Computed values

tetragonal CuNbGeSi (P4/nmm) by DFT (r2SCAN) → magnitude of e²qQ/h at the Cu site 13.1 MHz, highest zero-field quadrupole resonance frequency of the Cu nuclei 6.57 MHz, main component Vzz of the EFG tensor at Ge 10.8 ×10²¹ V/m², asymmetry parameter η of the Ge EFG tensor 0.00, magnitude of e²qQ/h at the Ge site 51.4 MHz, highest zero-field quadrupole resonance frequency of the Ge nuclei 8.56 MHz